gallium nitride, Re_Ga defect, net spin 2 μB at charge +2 and 1 μB at charge +1 / HISS (remark: such values missed their lab check) / relaxation energy in charge state +2, from the equilibrium geometry of charge state +1 0.65 eV / mean number of phonons emitted (Huang–Rhys factor) on relaxing in charge state +2 from the charge +1 geometry 17 / effective vibrational energy ħΩ of the charge +2 state along the +2/+1 configuration coordinate 34 meV / relaxation energy in charge state +1, from the equilibrium geometry of charge state +2 0.61 eV / mean number of phonons emitted (Huang–Rhys factor) on relaxing in charge state +1 from the charge +2 geometry 16 / effective vibrational energy ħΩ of the charge +1 state along the +2/+1 configuration coordinate 33 meV
α-aluminum oxide in R-3c, O_i defect, net spin 1 μB at charge -1 and 0 μB at charge -2 / DFT-HSE06 (remark: one charge is never the lowest (negative U); such values missed their lab check) / relaxation energy in charge state -1, from the equilibrium geometry of charge state -2 2.69 eV / mean number of phonons emitted (Huang–Rhys factor) on relaxing in charge state -1 from the charge -2 geometry 54 / effective vibrational energy ħΩ of the charge -1 state along the -1/-2 configuration coordinate 45 meV / relaxation energy in charge state -2, from the equilibrium geometry of charge state -1 2.98 eV / mean number of phonons emitted (Huang–Rhys factor) on relaxing in charge state -2 from the charge -1 geometry 55 / effective vibrational energy ħΩ of the charge -2 state along the -1/-2 configuration coordinate 50 meV
alpha-quartz silica in P3221, Ir_i defect, net spin 0 μB at charge +3 and 1 μB at charge +2, in a metastable form at charge +2 / HISS (remark: a lower electronic state was found; an unsure charge correction; such values missed their lab check) / relaxation energy in charge state +3, from the equilibrium geometry of charge state +2 1.77 eV / mean number of phonons emitted (Huang–Rhys factor) on relaxing in charge state +3 from the charge +2 geometry 76 / effective vibrational energy ħΩ of the charge +3 state along the +3/+2 configuration coordinate 20 meV / relaxation energy in charge state +2, from the equilibrium geometry of charge state +3 1.81 eV / mean number of phonons emitted (Huang–Rhys factor) on relaxing in charge state +2 from the charge +3 geometry 99 / effective vibrational energy ħΩ of the charge +2 state along the +3/+2 configuration coordinate 15 meV
InGaZnO4 in P2/m, interstitial Ga, with its cations ordered, net spin 0 μB at charge +3 and 1 μB at charge +2, in a metastable form at charge +3 / DFT-HSE06 (remark: the same atoms are lower as another defect; one charge is never the lowest (negative U); such values missed their lab check) / relaxation energy in charge state +3, from the equilibrium geometry of charge state +2 1.03 eV / mean number of phonons emitted (Huang–Rhys factor) on relaxing in charge state +3 from the charge +2 geometry 26 / effective vibrational energy ħΩ of the charge +3 state along the +3/+2 configuration coordinate 34 meV / effective vibrational energy ħΩ of the charge +2 state along the +3/+2 configuration coordinate 31 meV / 0 K emission peak width (FWHM) for capture of a VBM hole by the +2 charge state 0.51 eV
monoclinic hafnia, B_i defect, net spin 0 μB at charge +3 and 1 μB at charge +2, in a metastable form at charge +3 / DFT-HSE06 (remark: one charge is never the lowest (negative U); such values missed their lab check) / relaxation energy in charge state +3, from the equilibrium geometry of charge state +2 2.08 eV / mean number of phonons emitted (Huang–Rhys factor) on relaxing in charge state +3 from the charge +2 geometry 53 / effective vibrational energy ħΩ of the charge +3 state along the +3/+2 configuration coordinate 36 meV / effective vibrational energy ħΩ of the charge +2 state along the +3/+2 configuration coordinate 43 meV
hexagonal La2O3 in P-3m1, Zn on La's site, net spin 1 μB at charge 0 and 0 μB at charge -1 / DFT-HSE06 (remark: the same atoms are lower as another defect; from an extrapolated curve; such values missed their lab check) / relaxation energy in charge state 0, from the equilibrium geometry of charge state -1 0.97 eV / mean number of phonons emitted (Huang–Rhys factor) on relaxing in charge state 0 from the charge -1 geometry 36
silicon, Au_Si defect, net spin 2 μB at charge +1 and 1 μB at charge 0 / HISS (remark: the spin is unsure; such values missed their lab check) / relaxation energy in charge state +1, from the equilibrium geometry of charge state 0 0.18 eV / mean number of phonons emitted (Huang–Rhys factor) on relaxing in charge state +1 from the charge 0 geometry 13 / effective vibrational energy ħΩ of the charge +1 state along the +1/0 configuration coordinate 14 meV / relaxation energy in charge state 0, from the equilibrium geometry of charge state +1 0.10 eV / mean number of phonons emitted (Huang–Rhys factor) on relaxing in charge state 0 from the charge +1 geometry 7.6 / effective vibrational energy ħΩ of the charge 0 state along the +1/0 configuration coordinate 13 meV
CuAu-I ordered In0.5Ga0.5As in P-4m2, no. 115, Tc incorporated on the Ga sublattice, net spin moment: 1 μB for charge +1, 0 μB for charge 0 / HISS (remark: such values missed their lab check) / relaxation energy in charge state +1, from the equilibrium geometry of charge state 0 0.08 eV / mean number of phonons emitted (Huang–Rhys factor) on relaxing in charge state +1 from the charge 0 geometry 4.1 / effective vibrational energy ħΩ of the charge +1 state along the +1/0 configuration coordinate 19 meV / relaxation energy in charge state 0, from the equilibrium geometry of charge state +1 0.09 eV / mean number of phonons emitted (Huang–Rhys factor) on relaxing in charge state 0 from the charge +1 geometry 4.0 / effective vibrational energy ħΩ of the charge 0 state along the +1/0 configuration coordinate 20 meV
4H-SiC in P63mc, Ti on Si's site next to a vacancy of C, on the hexagonal site of C and the quasi-cubic site of Si, net spin 0 μB at charge +2 and 1 μB at charge +1 / DFT-r2SCAN (remark: such values missed their lab check) / relaxation energy in charge state +2, from the equilibrium geometry of charge state +1 0.41 eV / mean number of phonons emitted (Huang–Rhys factor) on relaxing in charge state +2 from the charge +1 geometry 8.8 / effective vibrational energy ħΩ of the charge +2 state along the +2/+1 configuration coordinate 40 meV / relaxation energy in charge state +1, from the equilibrium geometry of charge state +2 0.41 eV / mean number of phonons emitted (Huang–Rhys factor) on relaxing in charge state +1 from the charge +2 geometry 8.7 / effective vibrational energy ħΩ of the charge +1 state along the +2/+1 configuration coordinate 40 meV
beta-Si3N4 in P63/m, Sn on Si's site, net spin 0 μB at charge 0 and 1 μB at charge -1 / DFT-HSE06 (remark: one charge is never the lowest (negative U); such values missed their lab check) / relaxation energy in charge state 0, from the equilibrium geometry of charge state -1 1.71 eV / mean number of phonons emitted (Huang–Rhys factor) on relaxing in charge state 0 from the charge -1 geometry 63 / effective vibrational energy ħΩ of the charge 0 state along the 0/-1 configuration coordinate 24 meV / relaxation energy in charge state -1, from the equilibrium geometry of charge state 0 0.98 eV / mean number of phonons emitted (Huang–Rhys factor) on relaxing in charge state -1 from the charge 0 geometry 32 / effective vibrational energy ħΩ of the charge -1 state along the 0/-1 configuration coordinate 25 meV
beta-Ga2O3 in C2/m, Te on O's site, on the O site with 4 Ga neighbours at a mean 2.01 Å, net spin 0 μB at charge +6 and 1 μB at charge +5, in a metastable form at charge +5 / HISS (remark: it has rearranged away from the named sites; the same atoms are lower as another defect; one charge is never the lowest (negative U); an unsure charge correction; such values missed their lab check) / relaxation energy in charge state +6, from the equilibrium geometry of charge state +5 2.16 eV
HfZrO4 in Pc, W on Hf's site, net spin 2 μB at charge 0 and 3 μB at charge -1 / DD-r2SCAN (remark: such values missed their lab check) / relaxation energy in charge state 0, from the equilibrium geometry of charge state -1 1.43 eV / mean number of phonons emitted (Huang–Rhys factor) on relaxing in charge state 0 from the charge -1 geometry 45 / effective vibrational energy ħΩ of the charge 0 state along the 0/-1 configuration coordinate 28 meV / effective vibrational energy ħΩ of the charge -1 state along the 0/-1 configuration coordinate 22 meV
indium phosphide, Si_P defect, net spin 1 μB at charge 0 and 0 μB at charge -1 / DD-r2SCAN (remark: from an extrapolated curve; such values missed their lab check) / relaxation energy in charge state 0, from the equilibrium geometry of charge state -1 0.09 eV / mean number of phonons emitted (Huang–Rhys factor) on relaxing in charge state 0 from the charge -1 geometry 5.9